Computed values

SnS$_{2}$-supported ZrSSe layer (S-Zr-Se bottom to top) in AbC CbA registry, sites lettered from the bottom, anions in capitals, strained to a common lattice | HSE06-D3(BJ) on r²SCAN+rVV10 geometries (remark: not checked against measurements; sensitive to the layer spacing, which this method didn't relax) | stacking energy with respect to AbC AcB 98.46 meV per unit cell
antiparallel bilayer of CdI2-type ZnBr2 with its upper layer shifted 5/12 of the cell's long diagonal from AbC CbA stacking, sites lettered from the bottom, anions in capitals, AbC AcB is at 1/3 | r²SCAN+rVV10 (remark: not checked against measurements) | stacking energy with respect to AbC AcB 6.19 meV per unit cell | perpendicular distance between facing atomic planes of neighbouring layers 3.351 Å | dipole potential step (upper vacuum relative to lower vacuum) 0.9 mV
a bilayer of SnSSe (S-Sn-Se from the bottom) on SnS2 in AbC CbA stacking, sites lettered from the bottom, anions in capitals, strained to a common lattice | HSE06-D3(BJ) on r²SCAN+rVV10 geometries (remark: not checked against measurements; sensitive to the layer spacing, which this method didn't relax) | stacking energy with respect to AbC AcB 115.15 meV per unit cell
antiparallel bilayer of CdI2-type ZnBr2 on ZrSe2 midway between AbC AcB and AbC BaC stacking, sites lettered from the bottom, anions in capitals, strained to a common lattice | rev-vdW-DF2 (remark: not checked against measurements; sensitive to the choice of valence shells) | stacking energy with respect to AbC AcB 18.03 meV per unit cell | perpendicular distance between facing atomic planes of neighbouring layers 3.263 Å
AP-stacked MgCl$_{2}$-on-ZrS$_{2}$ bilayer in the AbC CbA registry, sites lettered from the bottom, anions in capitals, strained to a common lattice | LDA (remark: not checked against measurements) | stacking energy with respect to AbC AcB 47.59 meV per unit cell | perpendicular distance between facing atomic planes of neighbouring layers 3.496 Å | dipole potential step (upper vacuum relative to lower vacuum) 138.7 mV
HfSe$_{2}$-supported HfSSe layer (S-Hf-Se bottom to top) in AbC CbA registry, sites lettered from the bottom, anions in capitals, strained to a common lattice | optB86b-vdW (remark: not checked against measurements; sensitive to the choice of valence shells) | stacking energy with respect to AbC AcB 62.76 meV per unit cell | perpendicular distance between facing atomic planes of neighbouring layers 3.560 Å